r²SCAN gives an In atom (bonded to 5 O at 2.05 to 2.41 Å) in amorphous InGaZnO$_4$ with a low mass density of 4.75 g cm⁻³ (sample 6, generated by quenching, no defect introduced) (remark: such values missed their lab check, which had only other elements; a learned potential made the glass; the sign means little, as η is near 1) a quadrupole coupling C_Q of ¹¹⁵In of -257 MHz and a field-gradient asymmetry η of 0.94.